First-principles data

Within r²SCAN, a free-standing (001) nanofilm (thickness 0.71 nm) of Os2Al3 in #139 (atomic layers: 5, termination: Al on Os (both surfaces), as-cut outer layer spacing: 1.26 Å) (remark: not checked against measurements) is found to have an E − E_bulk per atom at 0 K of 0.408 eV per atom and an effective surface energy γ_eff at 0 K (excess energy per nominal area) of 1.70 J m-2.